Computed values

## monoclinic Pt3AuB in C2/m
r2SCAN meta-GGA results
average volume per atom: 14.5 Å^3/atom

## CsWOBr4 in C2
r2SCAN+U+rVV10 results
valence-band separation E_v1 − E_v2 within the VBM spin channel: 0.49 eV

## tetragonal IrGaSn in I4/mmm
r2SCAN meta-GGA results
occupation n_5s per Sn atom: 1.3
occupied Sn 5s band center relative to the Fermi level: -8.15 eV
occupation n_5p per Sn atom: 2.5
occupied Sn 5p band center relative to the Fermi level: -4.21 eV

## orthorhombic Pd3PtGe2 in Ibam
r2SCAN meta-GGA results
hyperbolic bandwidth: 0.00 eV
average interband contribution to Im(ε) in the 800–2500 nm range: 35